Simulation summary

Hg2ZnS3 in Cmc21, (010) surface / r2SCAN / specific surface energy 0.29 J/m2
orthorhombic TiGeO4 in Cmmm / r2SCAN+rVV10 / atomic volume 9.8 Å3/atom
rhombohedral Mn3Co4Ge(10-14) surface in R-3m / r2SCAN / specific surface energy 2.18 J/m2
orthorhombic lithium cuprate(103) surface in Immm / r2SCAN / specific surface energy 0.85 J/m2
tetragonal SrAu2Al2 in P4/nmm / r2SCAN / incompressibility 82 GPa
monoclinic ZrTe2O8 in C2/c / HSE06 / calculated band gap Eg 3.05 eV
orthorhombic La3HgO2 in Immm / r2SCAN with the coupling to phonons / electronic specific heat coefficient γ calculated with r2SCAN 12.31 mJ/(mol K²)
TlSe-type thallium indium diselenide / r2SCAN+rVV10 / incompressibility 32 GPa
cubic Nb6InSb in Pm-3 / r2SCAN / incompressibility 169 GPa
orthorhombic CaAgSi2 in Cmcm / r2SCAN / G 47 GPa / Young's modulus E 118 GPa
triclinic aluminum vanadate in P-1 / r2SCAN+U / four-phonon scattering fraction for heat-carrying modes at 300 K from the Boltzmann transport equation with r2SCAN+U 7.7 %
monoclinic calcium metavanadate in C2/m / r2SCAN / theoretical density 3.10 g cm⁻³ / ΔE vs. competing phases -15 meV per atom / cohesive energy (E_coh) 5.97 eV atom⁻¹
orthorhombic Mn2FeSn3 in Cmmm / r2SCAN / formation energy per atom -0.01 eV atom⁻¹
InSb2Te4 in R-3m / phonons alone in r2SCAN, at 300 K / mean free path of conduction electrons at 300 K with the r2SCAN meta-GGA 1.5 nm
rhombohedral Zn3BeS4 in R3m / B3LYP, of the electrons alone, at long wavelengths / n_max − n_min 0.013 / refractive index n 2.253
Ca2MnO4 in I4/mmm / r2SCAN with the gap of HSE06, with independent particles / imaginary refractive index k of the film at 248 nm 1.30 / optical constant n of the film at a wavelength of 248 nm 2.31
monoclinic Tb2NiSi2 in C2/m / r2SCAN / theoretical density 7.55 g cm⁻³ / ΔE vs. competing phases 16 meV per atom / DOS(EF) 0.72 per eV per atom
rhombohedral HfTiCN in R3m / r2SCAN+DMFT at 600 K with no U on the anions, paramagnetic, from the conductivity under 0.5 eV / plasma energy ħω_p from σ1(ω) below 0.5 eV in dynamical mean-field theory 6.00 eV
B2 RhAl in Pm-3m / phonons alone in r2SCAN, at 300 K / electronic mean free path ℓ at T = 300 K from r²SCAN, with any spin–orbit coupling correction included 58.9 nm / resistivity due to phonon scattering at 300 K, calculated with the r2SCAN functional and any correction for spin-orbit interaction 4.22 μΩ·cm
Mn2TiO4 in P4322 / r2SCAN / G 53 GPa / Young's modulus E 143 GPa
kyawthuite (BiSbO4) in C2/c, temperature: 300 / Boltzmann equation in the hybrid HSE06 / mean phonon thermal conductivity at 300 K from Boltzmann transport with the HSE06 hybrid functional 7.78 W/(m K) / lowest directional lattice thermal conductivity at 300 K from the Boltzmann transport equation with HSE06 6.01 W/(m K) / ratio of largest to smallest principal lattice thermal conductivity at 300 K from the phonon Boltzmann equation at the HSE06 level 1.78 / mean relative phonon linewidth at 300 K (BTE, HSE06) 1.56 % / κC/(κP + κC) at 300 K (phonon BTE, HSE06) 3.66 %
CsGaS2-mC16 in C2/c / r2SCAN+rVV10 / theoretical density 3.67 g cm⁻³ / ΔE vs. competing phases 26 meV per atom / cohesive energy (E_coh) 3.75 eV atom⁻¹
herzenbergite (tin monosulfide) / r2SCAN+rVV10 / theoretical density 5.10 g cm⁻³ / ΔE vs. competing phases -87 meV per atom / cohesive energy (E_coh) 3.79 eV atom⁻¹ [measured: density 5.2 g/cm³ (herzenbergite, from X-ray cell), cohesive energy 682 kJ/mol (heats of formation)]
tetragonal AgAl5Se8 in P-42m / a fit to the RPA's screening (on r2SCAN's bands) / screening parameter μ 1.19 Å⁻¹
Nb2NiSi2 in Immm / anisotropic Eliashberg theory in r2SCAN / r2SCAN superconducting critical temperature from the anisotropic Eliashberg equations with any spin–orbit coupling (SOC) correction applied 0.0 K
tetragonal Fe8Ir in I4/mmm, u: 0.0, j: 0.0, double counting: fixed, kelvin: 600, wavelength: 248 / r2SCAN+DMFT at 600 K with U = 0 eV, J = 0 eV and a fixed double counting, paramagnetic, from the conductivity under 0.5 eV / plasma energy ħω_p from σ1(ω) below 0.5 eV in dynamical mean-field theory 7.03 eV
orthorhombic NaInSn2 in P212121 / Boltzmann equation in r2SCAN+rVV10 / wave-like tunneling fraction of the lattice thermal conductivity at 300 K from the Boltzmann transport equation with r2SCAN 15.00 % / κL,max/κL,min at 300 K (r2SCAN, BTE) 1.38 / lowest principal lattice thermal conductivity at 300 K from the phonon Boltzmann equation with r2SCAN force constants 0.78 W/(m K) / average frequency-normalised phonon linewidth at 300 K (Boltzmann transport, r2SCAN) 3.90 % / BTE-calculated mean phonon thermal conductivity κph at 300 K using the r²SCAN functional 0.89 W/(m K)
tetragonal Cu2MgGeTe4(112) surface in I-4 / r2SCAN (remark: may be polar) / specific surface energy 0.40 J/m2
Pd7Au in Fm-3m, (111) surface / r2SCAN / specific surface energy 1.47 J/m2
Mo6Fe7 mu phase / r2SCAN / a* − b* -2.9
seligmannite PbCuAsS3 / r2SCAN / incompressibility 31 GPa
Y4PtAg3 in P4/mmm / r2SCAN / formation energy per atom -0.57 eV atom⁻¹